Simulation summary

* WNi₆Rh₂ (#12): r2SCAN resistivity times mean free path along worst axis 13.2 ×10⁻¹⁶ Ω m², spin polarisation of current 4 %
* V₆RhGe (#200): r2SCAN (remark: metallic, and in good metals electrons carry most of the heat) bulk over shear modulus 2.14, longitudinal sound speed 6.79 km/s, transverse sound speed 3.64 km/s, mean sound speed 4.07 km/s, Debye temperature 511 K, minimum lattice thermal conductivity 1.4 W/(m K)
* CaNiIn (Pnma): r2SCAN quadrupole coupling size (Ni) 6.00 MHz, highest NQR line (Ni) 3.08 MHz, field gradient Vzz (In) -8.22 ×10²¹ V/m², field gradient's asymmetry (In) 0.02, quadrupole coupling size (In) 153 MHz, highest NQR line (In) 25.6 MHz
* La₆Mg₂₃S (#225): r2SCAN nearest neighbours (La–S) 2.94 Å, nearest neighbours (Mg–Mg) 2.98 Å
* Sc₄O (#64): r2SCAN mean Bader charge (Sc) 0.40 e, mean Bader charge (O) -1.59 e
* K₂LiIrF₆ (#225): r2SCAN electrons per atom (filled shells, K 3p) 6.0, band centre from the valence band top (filled shells, K 3p) -12.62 eV, electrons per atom (filled shells, Ir 5d) 7.0, band centre from the valence band top (filled shells, Ir 5d) -1.91 eV, electrons per atom (filled shells, F 2p) 5.7, band centre from the valence band top (filled shells, F 2p) -4.90 eV
* Sc3Au2Ga3 (P-62m): r2SCAN unscreened plasma energy of free electrons 4.33 eV, least unscreened plasma energy over polarisations 3.20 eV, lowest plasmon 13.34 eV, plasmonic quality −ε1/ε2 at 633 nm 0.40, sunlight absorbed by an opaque piece 36 %, daylight through a 10 nm film 27 %
* Sc₂AsTe (#166): r2SCAN states at Fermi level with spin-orbit coupling 0.47 per eV per atom
* LaZrPd₄Al₂ (#187): r2SCAN formation energy -0.9 eV/atom
* Cu₃Si (#223): r2SCAN interband ε2 (3 eV) 16, interband ε2 (5 eV) 6.9
* KSbClF3 (Pbca): r2SCAN formation energy -2.4 eV/atom
* Ce₂PoO₆ (#164): r2SCAN volume 13 Å³/atom
* MgHf3Zr2N6 (C2/m): r2SCAN permittivity at 633 nm (ε1) -11, permittivity at 633 nm (ε2) 6.8
* Ti₃Ta₃Pt₂ (#155): r2SCAN states at the Fermi level per eV per atom of its element (Ti 3d) 0.54, states at the Fermi level per eV per atom of its element (Ta 5d) 0.49, states at the Fermi level per eV per atom of its element (Pt 5d) 0.17
* Cu₂GaAlTe₄ (#121): r2SCAN+rVV10 mean Bader basin volume (Cu) 16.7 Å³, mean Bader basin volume (Ga) 18.2 Å³, mean Bader basin volume (Al) 8.9 Å³, mean Bader basin volume (Te) 38.8 Å³
* Sc₃Au₂Sn₃ (#189): r2SCAN volume 21 Å³/atom
* Mn₃CrO₆ (#148): r2SCAN+U bulk modulus 196 GPa
* Y2CrO6 (C2/c): r2SCAN shifted to the HSE06 gap refractive index at long wavelengths 2.22, electronic permittivity 4.94, refractive index at 589 nm 2.32, birefringence at long wavelengths 0.050, birefringence at 589 nm 0.079, Abbe number 15
* Cs3LiPu2Br9 (P-3m1): r2SCAN+rVV10 states at Fermi level with spin-orbit coupling 0.48 per eV per atom
* HfIrPt₂ (#123): r2SCAN colour CIELAB (L*) 75, colour CIELAB (a*) 5, colour CIELAB (b*) -6, colour CIELAB (C*) 7
* CaLaRu₂Sn₂ (#99): r2SCAN unscreened plasma energy of free electrons 2.38 eV, least unscreened plasma energy over polarisations 1.97 eV, lowest plasmon 12.56 eV, sunlight absorbed by an opaque piece 51 %, daylight through a 10 nm film 29 %, width of hyperbolic range 0.00 eV
* RbMgMoF₆ (#74): r2SCAN+U shifted to the HSE06 gap refractive index at 589 nm (along a) 1.49, refractive index at 589 nm (along b) 1.48, refractive index at 589 nm (along c) 1.48
* SrLaCuTe₃ (#63): r2SCAN+rVV10 gap slope with pressure -29.0 meV/GPa, calculated gap slope with log volume 1.13 eV, calculated least direct gap slope with log volume 0.40 eV, hydrostatic bulk modulus 39.0 GPa
* Cs₄Ga₂Se₅ (#2): r2SCAN+rVV10 energy above hull 3 meV/atom, cohesive energy 3.32 eV/atom, density 4.54 g/cm³